DFT results

InGaZnO₄ (amorphous, low density, 4.75 g/cm³), O atom (bonded to 1 In and 2 Ga at 1.81 to 2.13 Å), quenched, defect-free, sample ID 7 by r2SCAN with semicore states (remark: such values missed their lab check; a learned potential made the glass) -> ¹⁷O quadrupole coupling C_Q (eQV_zz/h) 4.78 MHz